Calculated properties

Calculations on a free-standing 1.22 nm thick (100) film of PtAl in P213 (10 atomic layers, both faces Al/Pt-terminated and cut 0.92 Å above the next Al/Pt layer) with r2SCAN yield a relaxed interlayer distance between layers 1 and 2 from the top of 0.728 angstrom, a relaxed interlayer distance between layers 2 and 3 from the top of 1.623 angstrom and a relaxed interlayer distance between layers 3 and 4 from the top of 0.852 angstrom.
Calculations on NaPd$_3$Si$_2$ in Imm2, #44 (r2SCAN-optimized geometry with lattice parameters c < a < b) with r2SCAN + spin-orbit coupling + Boltzmann transport with a constant mean free path (remark: not checked against measurements) yield a relative resistivity change in a transverse magnetic field (orbital effect, averaged over three axes, B times mean free path of 100 T nm) of 1.9 %, a relative resistivity change in a transverse magnetic field (orbital effect, averaged over three axes, B times mean free path of 1000 T nm) of 58 %, a longitudinal Lorentz-force magnetoresistance Δρ/ρ$_0$ (three-axis mean, B × mean free path = 100 T nm) of 0.73 % and a longitudinal Lorentz-force magnetoresistance Δρ/ρ$_0$ (three-axis mean, B × mean free path = 1000 T nm) of 13 %.
With LAK with a full core hole on r2SCAN geometries, we obtain for an O atom (neighbours Ga at 1.98 Å (which has 5 O), In at 2.08 Å (4 O), In at 2.16 Å (6 O), In at 2.32 Å (7 O); 4.0 Å from the defect) at an O vacancy (charge +2; the missing O was bonded to 1 In, 2 Ga and 1 Zn; nearest metals Ga at 2.2 Å, Ga at 2.2 Å, In at 2.3 Å, Zn at 2.7 Å and In at 3.3 Å) in non-crystalline InGaZnO$_4$ (broadening = 1 eV, energy calibrated to expt. ZnO peak) (remark: such values missed their lab check; a learned potential made the glass) a rising-edge energy at 0.25 Mb in the O K-edge absorption spectrum of 531.70 eV, an intensity-weighted mean energy of the O K-edge absorption (528–548 eV) of 538.84 eV, a position of the 1st of 2 absorption peaks at the O K edge of 534.1 eV and a position of the 2nd of 2 oxygen K-edge absorption peaks of 538.9 eV.
With PBEsol, we obtain for Al$_{\mathrm{Ni}}$–Vac$_{\mathrm{Ni}}$ in fcc Ni (at the global minimum of its migration energy profile) (remark: a rival form or path lies close; the same calculation in RPBE missed its lab check) a relaxation volume ΔV$_{rel}$ of -1.8 Å³.
With r2SCAN-D4//ωB97X-D3(BJ), we obtain for the gas-phase dissociation dmap → (CH3)2NCH2C(O)CH3 + H (parent molecule: 1-dimethylamino-2-propoxyl radical) (remark: not checked against measurements) a ΔE$_{diss}$(0 K) of 0.93 eV.
With transition-state theory on r2SCAN+rVV10, we obtain for the reaction Si-F + NH3 → Si-NH2 + HF of one molecule with one Si-F bond in FSG (SiOF) with 7 at.% F (modeled as Si$_{36}$F$_8$O$_{68}$) (for one representative 1.58 Å bond, attacked Si with Si–F 1.58 Å and Si–O 1.61, 1.61 and 1.61 Å, leaving F bonded to 1 Si) (remark: not checked against measurements; the glass is a bond-switching model; no tunnelling or back reaction) a log10 of the attempt frequency in s⁻¹ at 900 °C, including the zero-point energy factor of 13.1.
Calculations on a B atom (in BCl2; bonded to 2 Cl, and to 2 O of the surface) of reacted BCl3 (split into BCl2 (on Al and O) and Cl (on Al)) on bare α-Al2O3(0001) (coverage 0.73 per nm²) with r2SCAN+rVV10 (remark: other products may be lower) yield a d$_{min}$(B–Cl) of 1.97 angstrom, a maximum bond distance r$_{max}$(B–Cl) of 2.03 angstrom, a minimum B–O bond distance to the substrate of 1.40 angstrom, a d$_{max}$(B–O) to the surface of 1.46 angstrom and a z coordinate relative to the highest non-hydrogen atom of the slab without adsorbate of 1.2 angstrom.
With DD-PBE0 on HSE06 geometries, we obtain for B$_{\mathrm{Si}}$–C$_{\mathrm{Si}}$ in alpha-quartz O$_2$Si (defect charge 0, electron spin 1/2, point symmetry ~C1) a net spin magnetization summed over all B sites of 0.00 electrons, a net spin magnetization summed over all C sites of 0.00 electrons, a net spin magnetization summed over all O sites of 1.00 electrons and a net spin magnetization summed over all Si sites of 0.00 electrons.
With PBE0-D3(BJ)//ωB97X-D3(BJ), we obtain for gaseous Zn(NiPr2) (name: (diisopropylamido)zinc) (remark: not checked against measurements; a ground state's spin is unsure; the ion is at best metastable) an adiabatic ionization potential of 6.81 eV.
With r2SCAN+rVV10, we obtain for a substrate-free Hf$_{0.5}$Zr$_{0.5}$O$_2$ film 6 cation layers thick, cut parallel to the (100) plane of the antipolar Pbca crystal (indexing basis (a, b, c) = (10.0, 5.2, 5.1) Å, interleaved Hf and Zr planes, 2×1 surface mesh, both faces bare) (remark: not checked against measurements; the k-mesh can miss a band edge) an electron affinity (EA) based on the bulk conduction band edge, averaged over the top and bottom surfaces of 4.03 eV.
Calculations on the gas-phase ion-pair formation e⁻ + Me2S → SMe⁻ + CH3⁺ + e⁻ (parent molecule: dimethyl sulfide) with CCSD(T)//ωB97X-D3(BJ) (remark: not checked against measurements) yield an E$_{th}$ (thermochemical, 0 K) of 11.07 eV.
Calculations on the reaction Si-H + NH3 → Si-NH2 + H2 of one molecule with one Si-H bond in hydrogenated amorphous silicon carbonitride (SiCN:H) with 39% H (modelled as Si36N22C28H54) (at one 1.49 Å bond picked as typical, with the attacked Si bonded to 1 H and 3 C, and the leaving H to 1 Si) with PBE0-D3(BJ) on r2SCAN+rVV10 geometries (remark: not checked against measurements; the glass is a bond-switching model) yield an energy of the pre-reaction complex relative to the gas-phase molecule and the bare glass of -0.11 eV.
Calculations on the adsorption system BHOC(CH$_3$)(CHC(CH$_3$)(O)) on iridium (111) with r2SCAN+rVV10//rev-vdW-DF2 (remark: the same calculation in rev-vdW-DF2 missed its lab check; some starts fell apart, so it may be short-lived) yield a ΔE$_{form}$ (ref. BH$_3$(g), H$_2$O(g), CH$_4$(g), H$_2$(g)) of 2.20 eV.
Calculations on gaseous InH(NMe2)2 (name: bis(dimethylamido)hydridoindium) with ωB97X-D3(BJ) yield a zero-point vibrational energy of 4.621 eV.
With rev-vdW-DF2, we obtain for the reaction cymene* → cyclo[C(C(CH3)2)CHCHC(CH3)CHCH]* + H* on Ru(0001) (cymene: p-cymene) a d$_{TS}$(C-H), breaking bond of 1.45 angstrom, a ν$_{imag}$ of the transition state (magnitude, slab frozen) of 746 1/cm, a net charge on the adsorbate at the saddle point (Bader partitioning) of -0.40 e and a zero-point energy contribution to the forward activation barrier of -0.11 eV.
Calculations on the etch step (*Si)2(*SiCl)SiCl + HCl(g) → (*Si)2SiCl2 + *SiHCl (HCl breaking the Si-Si dimer bond; doped with P; P in place of a subsurface Si, two bonds from the site) on Si(100)-(2×1), with one Cl on each dimer atom (1.18 nm² cell) with rev-vdW-DF2//r2SCAN+rVV10 (remark: r2SCAN+rVV10 missed its lab check on barriers; a state is metallic, and so sensitive to the k-mesh; for very heavy doping, and the dopant's effect is uncertain by about 0.1 eV) yield a reaction barrier measured from the adsorbed initial state of 1.51 eV, an E(TS) − E(separated reactants) of 1.37 eV, a back-reaction barrier of 1.38 eV and an overall activation energy (maximum energy increase from any state to any subsequent state) of 1.51 eV.